First-principles data

When Ti4Al3C6 (space group P63/mmc, no. 194) is calculated with r2SCANh, the theoretical bandgap is 0.00 eV.

When MgAl2Se2S2 (space group R-3m, no. 166) is calculated with r2SCAN, the mean atomic volume is 22.5 Å³ per atom.

We ran the study of a defect (r2SCAN, against HSE06's band edges, with one trapped carrier's self-interaction removed) on Sc on Mg's site in post-perovskite MgGeO3 (space group Cmcm) and found that its defect formation energy (DFE) with EF at the center of the band gap, under defect-favoring growth conditions is -0.72 eV and its mid-gap defect formation energy minimised over sites and allowed chemical potentials is -0.72 eV.

We ran the study of doping limits (r2SCAN, against HSE06's band edges) on Ca2CdAs2 (space group Cmc21) and found that its depth of the n-type pinning level below the bottom of the conduction band is 0.116 eV and its p-type dopability limit above the valence band edge is 0.07 eV.

When Ca23CrHf4O32 (space group P2/m, no. 10) is calculated with r2SCAN0 (remark: the magnetic order is undecided), the largest local moment is 3.34 μ_B and the μ_0M_s is 0.05 T.

When Li2SrI4 (space group Pnma, no. 62) is calculated with r2SCAN+rVV10, the enthalpy of formation is -1.59 eV per atom.

When the (010) surface of Pd3Cu3Ga2 (space group Pmmm) is calculated with r2SCAN, the γ_surf is 1.56 J/m^2.

When Hf5ZrC4 (space group C2/m) is calculated with r2SCAN, the bulk modulus B is 178 GPa.

When Bi4RhGe5O18 (space group P1, no. 1) is calculated with r2SCAN, the enthalpy of formation is -1.48 eV per atom.

We ran r2SCAN on Sc5Se3 (space group Pnma, no. 62) and found that its magnetic moment is 0.00 μ_B/atom.

When Er2Sn2O7 pyrochlore is calculated with r2SCAN, the self-trapped hole (STH) level above Ev is 1.33 eV and the stabilisation energy of the self-trapped hole relative to the delocalised hole is 0.368 eV.

When the (103) surface of In4BiTe2 (space group I41/amd) is calculated with r2SCAN (remark: on (103), O next to In, H to Te), the r²SCAN barrier height ΔE‡ for dissociating adsorbed H2O is 1.03 eV, the Ea(H2O(g) dissociative adsorption, r2SCAN) is 0.62 eV and the TS energy for H2O bond scission calculated with the r2SCAN meta-GGA is 0.622 eV.

We ran the study of a defect (r2SCAN+rVV10, against HSE06's band edges) on interstitial Na in GeAsSe (space group Pnna) and found that its defect formation energy (DFE) with EF at the center of the band gap, under defect-favoring growth conditions is 0.75 eV and its energy to form the interstitial from its elemental reservoir at a mid-gap Fermi level is -1.22 eV.

We ran HSE06 on HgIn4Se3 (space group Pmn21, no. 31) and found that its theoretical bandgap is 0.13 eV.

When brownmillerite Ca2Al2O5 is calculated with HSE06, the theoretical smallest direct gap is 5.30 eV.

We ran r2SCAN on the (010) surface of Ni5ZnGa2 (space group Cmmm) (no spin) and found that its γ_surf is 2.06 J/m^2.

When rucklidgeite (PbBi2Te4) (space group R-3m, no. 166) is calculated with r2SCAN+rVV10, the exfoliation energy is 18.7 meV/Å² and the exfoliation energy without dispersion correction is 4.05 meV/Å².

We ran RPBE on the (010) Mn5Si surface (space group C2/m, no. 12) (slab: large) (remark: relaxed again to a b axis 12% shorter than its try's) and found that its ΔE_H (RPBE) is -0.32 eV, its ΔE_N (RPBE) is -1.81 eV and its difference in energy of adsorption (H minus N) at the GGA-RPBE level is 1.484 eV.

When ZrTiC2 (space group R-3m) is calculated with r2SCAN, the magnetic moment is 0.00 μ_B/atom.

We ran r2SCAN on Na7Sr8Mn8SnH48 (space group Cm) and found that its mean atomic volume is 11.2 Å³ per atom.

We ran DD-r2SCANH with spin-orbit coupling on Ba2Y(BO3)2Cl (space group P21/m, no. 11) and found that its Eg^dir − Eg (DD-r2SCANH) is 0.10 eV.

When MgB2C2 (space group Pnnm, no. 58) is calculated with r2SCAN+rVV10, the bulk modulus B is 148 GPa.

We ran r2SCAN+rVV10 on Ga2SnTe (space group I-42d, no. 122) and found that its shear modulus is 27 GPa and its modulus of elasticity is 67 GPa.

We ran r2SCAN+rVV10 on Lu3SbSe2 (space group P-3m1, no. 164) and found that its shear modulus is 41 GPa and its modulus of elasticity is 107 GPa.

When cubic Mg3N2 is calculated with r2SCAN+rVV10, the bulk modulus B is 121 GPa.

When Cl_{i} in TlTb5Te4 (space group I4/m, no. 87) is calculated with r2SCAN+rVV10 (remark: 4f moments left out), the Eb of one added Cl atom is 0.46 eV, the ΔV_rel(Cl_i) is 28.1 Å3 and the Cl-induced change in net cell magnetic moment (one atom added) is 0.00 μ_B.

We ran r2SCAN+rVV10 on Cs2TaI6 (space group Fm-3m, no. 225) and found that its ρ is 5.31 g/cm^3, its energy above the convex hull of competing phases is -18 meV atom⁻¹ and its E_coh is 3.20 eV per atom.

We ran r2SCAN+rVV10 on KAgSn (space group I4/mmm, no. 139) and found that its mean atomic volume is 30.2 Å³ per atom.

We ran r2SCAN on Au2PbSb (space group P-6m2, no. 187) and found that its mean atomic volume is 24.6 Å³ per atom.

We ran r2SCAN on the (110) TaCo2B2 surface (space group I4/mmm, no. 139) (no spin) and found that its γ_surf is 3.40 J/m^2.

We ran the Bethe-Salpeter equation (on r2SCAN's bands, from G0W0's gap) on Hf3GeO8 (space group I-42m, no. 121) (gap: G0W0) and found that its theoretical first bright exciton energy (based on the G0W0 gap) is 6.53 eV.

When the (0001) LaPdI surface (space group P-3m1, no. 164) is calculated with r2SCAN+rVV10, the ionization energy is 4.74 eV.